We ran PET-OMat-S (machine-learned potential) on Cs2MnF6 (P-3m1) (+2% biaxial strain in the (0001) plane) and found that its volume is 19.9 Å³/atom.